Calculated properties

crystal; case; method; remark; result
Te on the shared Ge/Si sublattice at the interface of C49-TiSi2(010) with Si0.5Ge0.5(001); incorporated dose: 1.62x10^14 at/cm2; DFT-HSE06; "a lone dopant may differ; an idealized interface; the same calculation in r2SCAN failed its lab check"; impurity segregation energy (interface minus bulk Si0.5Ge0.5) -2.76 eV
Ta2N(10-10) [P-31m] on Fe2O3(01-12) [R-3c]; -; r²SCAN+rVV10; -; "shortest interfacial contact distance 1.96 Å; interfacial dipole -0.34 eV"